Simulation summary

## Cu2O (space group Pn-3m), holes
r2SCAN + SOC results
remark: The undoped crystal's own electrons and holes change the coefficient by 10 μV/K or more up to 10¹⁸ per cm³ at 600 K and up to 10¹⁹ at 900 K, and the second set's often at heavier doping and lower temperature too. Those values, of which some even have their sign reversed, hang on the gap, and on giving electrons and holes the same relaxation time. r2SCAN usually makes a gap too narrow. HSE06 gives these bands a gap of 1.92 eV
thermoelectric power (TEP) at 900 K with doping of 1e+18 per cubic centimetre: -66 uV/K
thermoelectric power (TEP) at 900 K with doping of 1e+19 per cubic centimetre: 463 uV/K
thermoelectric power (TEP) at 900 K with doping of 1e+20 per cubic centimetre: 402 uV/K
thermoelectric power (TEP) at 900 K with doping of 1e+21 per cubic centimetre: 223 uV/K

## alpha-LaB₃O₆, electrons as charge carriers
r2SCAN + SOC results
remark: The electrons are so heavy that they may hop rather than move in bands, which the calculation assumes
thermoelectric power (TEP) at 900 K with doping of 1e+18 per cubic centimetre: -941 uV/K
thermoelectric power (TEP) at 900 K with doping of 1e+19 per cubic centimetre: -742 uV/K
thermoelectric power (TEP) at 900 K with doping of 1e+20 per cubic centimetre: -544 uV/K
thermoelectric power (TEP) at 900 K with doping of 1e+21 per cubic centimetre: -345 uV/K

## SbN2F5 (space group Immm), holes
r2SCAN + SOC results
remark: The holes are so heavy that they may hop rather than move in bands, which the calculation assumes
thermoelectric power (TEP) at 900 K with doping of 1e+18 per cubic centimetre: 880 uV/K
thermoelectric power (TEP) at 900 K with doping of 1e+19 per cubic centimetre: 682 uV/K
thermoelectric power (TEP) at 900 K with doping of 1e+20 per cubic centimetre: 483 uV/K
thermoelectric power (TEP) at 900 K with doping of 1e+21 per cubic centimetre: 283 uV/K

## IrS2 (space group Pnma), electrons
HSE06 + SOC results
thermoelectric power (TEP) at 900 K with doping of 1e+18 per cubic centimetre: -435 uV/K
thermoelectric power (TEP) at 900 K with doping of 1e+19 per cubic centimetre: -525 uV/K
thermoelectric power (TEP) at 900 K with doping of 1e+20 per cubic centimetre: -336 uV/K
thermoelectric power (TEP) at 900 K with doping of 1e+21 per cubic centimetre: -167 uV/K

## Cs₃BP₂ (space group C2/c), electrons as charge carriers
r2SCAN + SOC results
thermoelectric power (TEP) at 900 K with doping of 1e+18 per cubic centimetre: -682 uV/K
thermoelectric power (TEP) at 900 K with doping of 1e+19 per cubic centimetre: -484 uV/K
thermoelectric power (TEP) at 900 K with doping of 1e+20 per cubic centimetre: -289 uV/K
thermoelectric power (TEP) at 900 K with doping of 1e+21 per cubic centimetre: -110 uV/K

## Ag₃PSe₄ (space group Pmn2₁), hole transport
HSE06 + SOC results
thermoelectric power (TEP) at 900 K with doping of 1e+18 per cubic centimetre: 732 uV/K
thermoelectric power (TEP) at 900 K with doping of 1e+19 per cubic centimetre: 535 uV/K
thermoelectric power (TEP) at 900 K with doping of 1e+20 per cubic centimetre: 338 uV/K
thermoelectric power (TEP) at 900 K with doping of 1e+21 per cubic centimetre: 144 uV/K

## BaTi₄O₉ (space group Pmmn), electrons as charge carriers
HSE06 + SOC results
thermoelectric power (TEP) at 900 K with doping of 1e+18 per cubic centimetre: -772 uV/K
thermoelectric power (TEP) at 900 K with doping of 1e+19 per cubic centimetre: -574 uV/K
thermoelectric power (TEP) at 900 K with doping of 1e+20 per cubic centimetre: -377 uV/K
thermoelectric power (TEP) at 900 K with doping of 1e+21 per cubic centimetre: -192 uV/K

## Bi3InO7 (space group C2221), electrons
r2SCAN + SOC results
remark: The undoped crystal's own electrons and holes change the coefficient by 10 μV/K or more up to 10¹⁹ per cm³ at 300 K, up to 10²⁰ at 600 K and up to 10²¹ at 900 K, and the second set's often at heavier doping and lower temperature too. Those values hang on the gap, and on giving electrons and holes the same relaxation time. r2SCAN usually makes a gap too narrow. HSE06 gives these bands a gap of 0.39 eV
thermoelectric power (TEP) at 900 K with doping of 1e+18 per cubic centimetre: 0 uV/K
thermoelectric power (TEP) at 900 K with doping of 1e+19 per cubic centimetre: -2 uV/K
thermoelectric power (TEP) at 900 K with doping of 1e+20 per cubic centimetre: -27 uV/K
thermoelectric power (TEP) at 900 K with doping of 1e+21 per cubic centimetre: -122 uV/K

## Li₃TbBi₂ (space group P3̄m1), hole transport
r2SCAN + SOC results
remark: The undoped crystal's own electrons and holes change the coefficient by 10 μV/K or more up to 10²⁰ per cm³ at 300 K, up to 10²⁰ at 600 K and up to 10²⁰ at 900 K, and the second set's often at heavier doping and lower temperature too. Those values, of which some even have their sign reversed, hang on the overlap, and on giving electrons and holes the same relaxation time. r2SCAN can close a real gap. In the DFT code and without spin-orbit coupling, HSE06 gives these bands a gap of 0.02 eV
thermoelectric power (TEP) at 900 K with doping of 1e+18 per cubic centimetre: -25 uV/K
thermoelectric power (TEP) at 900 K with doping of 1e+19 per cubic centimetre: -23 uV/K
thermoelectric power (TEP) at 900 K with doping of 1e+20 per cubic centimetre: -7 uV/K
thermoelectric power (TEP) at 900 K with doping of 1e+21 per cubic centimetre: 44 uV/K

## AgHgSBr (space group Pmma), hole transport
r2SCAN + SOC results
thermoelectric power (TEP) at 900 K with doping of 1e+18 per cubic centimetre: 794 uV/K
thermoelectric power (TEP) at 900 K with doping of 1e+19 per cubic centimetre: 596 uV/K
thermoelectric power (TEP) at 900 K with doping of 1e+20 per cubic centimetre: 397 uV/K
thermoelectric power (TEP) at 900 K with doping of 1e+21 per cubic centimetre: 198 uV/K

## Ag₂HgI₄ (space group I4̄), hole transport
r2SCAN + SOC results
thermoelectric power (TEP) at 900 K with doping of 1e+18 per cubic centimetre: 678 uV/K
thermoelectric power (TEP) at 900 K with doping of 1e+19 per cubic centimetre: 480 uV/K
thermoelectric power (TEP) at 900 K with doping of 1e+20 per cubic centimetre: 286 uV/K
thermoelectric power (TEP) at 900 K with doping of 1e+21 per cubic centimetre: 115 uV/K

## Bi₃SbSe₆ (space group P2₁/m), electrons as charge carriers
HSE06 + SOC results
thermoelectric power (TEP) at 900 K with doping of 1e+18 per cubic centimetre: -413 uV/K
thermoelectric power (TEP) at 900 K with doping of 1e+19 per cubic centimetre: -380 uV/K
thermoelectric power (TEP) at 900 K with doping of 1e+20 per cubic centimetre: -193 uV/K
thermoelectric power (TEP) at 900 K with doping of 1e+21 per cubic centimetre: -63 uV/K